DFT results

Mo(HBr)NBr<sub>3</sub>* dissociation to MoNBr<sub>3</sub>* + HBr* on β-Mo<sub>2</sub>N(001) (Mo/N termination); harmonic transition-state theory on optB88-vdW//rev-vdW-DF2 (remark: the same calculation in rev-vdW-DF2 missed its lab check on barriers; the program warned about an electronic state; no saddle was found on the path); log10 of the forward rate constant in s⁻¹ at 200 °C: 10.1; log10 of the forward rate constant in s⁻¹ at 300 °C: 10.9; log10 of the forward rate constant in s⁻¹ at 400 °C: 11.4; log10 of the backward rate constant in site⁻¹ s⁻¹ at 300 °C and unit coverages: 9.5
the reaction N2H4* → NH2NH* + H* on Mo(321) precovered with 6.3 I per nm², 1.11 nm² cell; harmonic transition-state theory on optB88-vdW//rev-vdW-DF2 (remark: the same calculation in rev-vdW-DF2 missed its lab check on clean surfaces' barriers; the barrier may be too high, as the path starts above the reactants' lowest state); log10 of the forward rate constant in s⁻¹ at 200 °C: 6.0; log10 of the forward rate constant in s⁻¹ at 300 °C: 7.2; log10 of the forward rate constant in s⁻¹ at 400 °C: 8.1; log10 of the backward rate constant in site⁻¹ s⁻¹ at 300 °C and unit coverages: 0.7
BHOC(CH<sub>3</sub>)(CHC(CH<sub>3</sub>)(O))(a) → BOC(CH<sub>3</sub>)(CHC(CH<sub>3</sub>)(O))(a) + H(a) on platinum(111); harmonic transition-state theory on rev-vdW-DF2 (remark: this method missed its lab check on barriers; the saddle has no imaginary mode on a rigid slab); log10 of the forward rate constant in s⁻¹ at 200 °C: 12.5; log10 of the forward rate constant in s⁻¹ at 300 °C: 12.5; log10 of the forward rate constant in s⁻¹ at 400 °C: 12.6; log10 of the backward rate constant in site⁻¹ s⁻¹ at 300 °C and unit coverages: 6.4
reaction Ru(EtCp)2* → Ru(EtCp)* + (EtCp)* on Ru(10-15) precovered with 5.9 NH per nm², 1.69 nm² cell; harmonic transition-state theory on RPBE//rev-vdW-DF2 (remark: the layer rearranges into a higher form than its reference, and a lower one may exist; an adsorbate's ring lies on the surface, and has nearly left its metal; an adsorbed state may be short-lived; the barrier may be too high, as the path starts above the reactants' lowest state; the search may have missed a lower arrangement of the layer; may be too fast, as any rise to the separated fragments isn't counted; the reactant is unbound in this method, so this means little); log10 of the forward rate constant in s⁻¹ at 200 °C: 4.9; log10 of the forward rate constant in s⁻¹ at 300 °C: 6.2; log10 of the forward rate constant in s⁻¹ at 400 °C: 7.2
the reaction Mo(C6H6)2* → Mo(cyclo[CCHCHCHCHCH])(C6H6)* + H* on Si-terminated Mo5Si3(110); harmonic transition-state theory on RPBE//rev-vdW-DF2; log10 of the forward rate constant in s⁻¹ at 200 °C: -0.9; log10 of the forward rate constant in s⁻¹ at 300 °C: 1.4; log10 of the forward rate constant in s⁻¹ at 400 °C: 3.1; log10 of the backward rate constant in site⁻¹ s⁻¹ at 300 °C and unit coverages: -8.4; log10 of the reactive sticking probability at 300 °C: -14.1
the reaction Sc(Me-amd)3* → Sc(Me-amd)2* + Me-amd* on Sc/Si-terminated ScSi(010) (axes c < a < b), Me-amd: N,N'-dimethylacetamidinate; harmonic transition-state theory on optB88-vdW//rev-vdW-DF2 (remark: the same calculation in rev-vdW-DF2 missed its lab check on barriers; DFT didn't follow the whole path); log10 of the forward rate constant in s⁻¹ at 200 °C: 3.7; log10 of the forward rate constant in s⁻¹ at 300 °C: 5.1; log10 of the forward rate constant in s⁻¹ at 400 °C: 6.1; log10 of the backward rate constant in site⁻¹ s⁻¹ at 300 °C and unit coverages: -2.7; log10 of the reactive sticking probability at 300 °C: 0.0
SiH<sub>2</sub>Cl<sub>2</sub>* → SiH<sub>2</sub>Cl* + Cl* step on Si-terminated TaSi<sub>2</sub>(10-12) at a CH<sub>3</sub>O precoverage of 7.9 nm⁻², 1.53 nm² cell; harmonic transition-state theory on r²SCAN+rVV10//rev-vdW-DF2 (remark: the same calculation in rev-vdW-DF2 missed its lab check on clean surfaces' barriers; the surface itself rearranges; the layer rearranges into a lower form than its reference; an adsorbed state may be short-lived; it may split as it lands; the layer has a lower arrangement that the search missed; the saddle has no imaginary mode on a rigid slab; counts from the reactant's rearranged layer; the top may be too high, as its layer is in a higher form than the reactant's; the search may have missed a lower arrangement of the layer; may include a further rebuilding of the surface; a lower path, on which other bonds change too, may exist; the barrier may be too low, as DFT didn't follow the whole path); log10 of the forward rate constant in s⁻¹ at 200 °C: 1.1; log10 of the forward rate constant in s⁻¹ at 300 °C: 2.7; log10 of the forward rate constant in s⁻¹ at 400 °C: 3.8
splitting of SiICH<sub>3</sub>* into CH<sub>3</sub>* + SiI* on the mixed silicon/titanium-terminated Ti<sub>5</sub>Si<sub>3</sub>(0001) surface; harmonic transition-state theory on r²SCAN+rVV10//rev-vdW-DF2 (remark: the same calculation in rev-vdW-DF2 missed its lab check on barriers; run without spin, with rev-vdW-DF2's change with spin added; the program warned about an electronic state; the saddle has no imaginary mode on a rigid slab); log10 of the forward rate constant in s⁻¹ at 200 °C: 0.0; log10 of the forward rate constant in s⁻¹ at 300 °C: 2.4; log10 of the forward rate constant in s⁻¹ at 400 °C: 4.1; log10 of the backward rate constant in site⁻¹ s⁻¹ at 300 °C and unit coverages: -0.1
the reaction AlH2(hfac)* → AlH2* + hfac* on Cu(111), hfac: hexafluoroacetylacetonate; harmonic transition-state theory on RPBE//rev-vdW-DF2 (remark: a bond is so stretched that an adsorbate may be little more than its pieces; DFT didn't follow the whole path); log10 of the forward rate constant in s⁻¹ at 200 °C: -8.7; log10 of the forward rate constant in s⁻¹ at 300 °C: -4.8; log10 of the forward rate constant in s⁻¹ at 400 °C: -2.0
dissociation of adsorbed Nb(CH<sub>3</sub>)<sub>3</sub>Cl<sub>2</sub> into adsorbed Nb(CH<sub>3</sub>)<sub>2</sub>Cl<sub>2</sub> and CH<sub>3</sub> on the Si-terminated NbSi<sub>2</sub>(10-12) surface precovered with 13.7 silicon atoms per nm², 1.53 nm² cell; harmonic transition-state theory on optB88-vdW//rev-vdW-DF2 (remark: the same calculation in rev-vdW-DF2 missed its lab check on clean surfaces' barriers; an adsorbed state may be short-lived; a ligand has nearly left the adsorbed molecule; the layer has a lower arrangement that the search missed; the barrier may be too high, as the path starts above the reactants' lowest state; may be too fast, as any rise to the separated fragments isn't counted); log10 of the forward rate constant in s⁻¹ at 200 °C: 4.2; log10 of the forward rate constant in s⁻¹ at 300 °C: 5.4; log10 of the forward rate constant in s⁻¹ at 400 °C: 6.4
the reaction CH3CH* → CH3C* + H* on Rh(100); harmonic transition-state theory on optB88-vdW//rev-vdW-DF2 (remark: the same calculation in rev-vdW-DF2 missed its lab check on barriers); log10 of the forward rate constant in s⁻¹ at 200 °C: 12.7; log10 of the forward rate constant in s⁻¹ at 300 °C: 12.7; log10 of the forward rate constant in s⁻¹ at 400 °C: 12.8; log10 of the backward rate constant in site⁻¹ s⁻¹ at 300 °C and unit coverages: 4.8
reaction Ni(dmap)2* → Ni(dmap)* + dmap* on Al-terminated Ni2Al3(10-11), dmap: 1-dimethylamino-2-propoxide; harmonic transition-state theory on RPBE//rev-vdW-DF2; log10 of the forward rate constant in s⁻¹ at 200 °C: 8.4; log10 of the forward rate constant in s⁻¹ at 300 °C: 9.2; log10 of the forward rate constant in s⁻¹ at 400 °C: 9.8; log10 of the backward rate constant in site⁻¹ s⁻¹ at 300 °C and unit coverages: -1.4; log10 of the reactive sticking probability at 300 °C: 0.0
reaction HfHCpCl2* → HfHCpCl* + Cl* on Hf/N-terminated HfN(100); harmonic transition-state theory on r²SCAN+rVV10//rev-vdW-DF2 (remark: the same calculation in rev-vdW-DF2 missed its lab check on barriers); log10 of the forward rate constant in s⁻¹ at 200 °C: 8.9; log10 of the forward rate constant in s⁻¹ at 300 °C: 9.6; log10 of the forward rate constant in s⁻¹ at 400 °C: 10.0; log10 of the backward rate constant in site⁻¹ s⁻¹ at 300 °C and unit coverages: 9.4
dissociation of adsorbed SiH<sub>3</sub>CH<sub>3</sub> into adsorbed SiH<sub>2</sub>CH<sub>3</sub> and H on Co/Si-terminated CoSi(100) with 8.5 preadsorbed Cl atoms per nm², 1.17 nm² cell; harmonic transition-state theory on r²SCAN+rVV10//rev-vdW-DF2 (remark: the same calculation in rev-vdW-DF2 missed its lab check on clean surfaces' barriers; the surface itself rearranges; the energy of spin polarization is rev-vdW-DF2's; the slab's lower magnetic state isn't used); log10 of the forward rate constant in s⁻¹ at 200 °C: 1.3; log10 of the forward rate constant in s⁻¹ at 300 °C: 2.9; log10 of the forward rate constant in s⁻¹ at 400 °C: 4.0; log10 γ (reaction probability per gas-phase collision with the surface, no blocking by the layer, 300 °C): -9.6
reaction Ir(MeCp)(chd)* + O* → Ir(cyclo[C(CH2)CHCHCHCH])(chd)* + OH* on Ir(100), chd: 1,3-cyclohexadiene; harmonic transition-state theory on r²SCAN+rVV10//rev-vdW-DF2 (remark: the same calculation in rev-vdW-DF2 missed its lab check on barriers; an adsorbate's ring lies on the surface, and has nearly left its metal); log₁₀(k<sub>1</sub>/s⁻¹), forward step, per site with θ = 1 for each adsorbed reactant, T = 200 °C: 3.9; log₁₀(k<sub>1</sub>/s⁻¹), forward step, per site with θ = 1 for each adsorbed reactant, T = 300 °C: 5.5; log₁₀(k<sub>1</sub>/s⁻¹), forward step, per site with θ = 1 for each adsorbed reactant, T = 400 °C: 6.5; log10 of the backward rate constant in site⁻¹ s⁻¹ at 300 °C and unit coverages: -9.3
reaction Ru(acac)2(CO)2* → Ru(acac)(CO)2* + acac* on Al/Ru-terminated RuAl(110), acac: acetylacetonate; harmonic transition-state theory on rev-vdW-DF2 (remark: this method missed its lab check on barriers; DFT didn't follow the whole path); log10 of the forward rate constant in s⁻¹ at 200 °C: 6.0; log10 of the forward rate constant in s⁻¹ at 300 °C: 7.3; log10 of the forward rate constant in s⁻¹ at 400 °C: 8.2; log10 of the backward rate constant in site⁻¹ s⁻¹ at 300 °C and unit coverages: -7.1; log10 of the reactive sticking probability at 300 °C: 0.0